Crystal  Space group  System  Method  Remark  E$_{form}$ [eV]
Ta3WTi2C6  P-1  neutral W-on-Ti antisite, 24-atom cell, from the pure elements  PET-OMAD-S (machine-learned potential)  -  2.41
Al$_{3}$CoIrNi  Amm2, #38  neutral V$_{Al}$ (next to 6 Al, 2 Co, 2 Ir and 4 Ni), 24-atom cell, from the pure elements  r2SCAN  -  3.01
As$_{2}$CsCu$_{2}$Rb$_{3}$  Pm, #6  neutral Cs$_{Rb}$ (next to 4 As, 2 Cs, 4 Cu and 4 Rb), 32-atom cell, from the pure elements  PET-OMat-S (machine-learned potential)  -  -0.02
Cd$_{4}$Mg$_{2}$SeTe$_{5}$  Pmm2, #25  neutral V$_{Te}$ (site 2 of 5), 24-atom cell, from the pure elements  optPBE-vdW  doubtful: it includes the strain energy of another functional's geometry  2.45
CdHgS$_{3}$Zn  Pmm2, #25  neutral Zn$_{S}$ (next to 1 Cd, 2 Hg and 1 Zn), 24-atom cell, from the pure elements  PET-OMAD-S (machine-learned potential)  -  3.13
AsCaMgPSr  Cmc2$_{1}$, #36  neutral V$_{Sr}$, 60-atom cell, from the pure elements  r2SCAN+rVV10  -  5.32
Ga$_{3}$InN$_{4}$  Pmm2, #25  neutral Ga$_{In}$, 32-atom cell, from the pure elements  r2SCAN  -  -1.21
IO$_{3}$Tl  R3m, #160  neutral V$_{Tl}$, 45-atom cell, from the pure elements  r2SCAN  doubtful: a missing or small moment may come from starting with too little spin, or none  2.90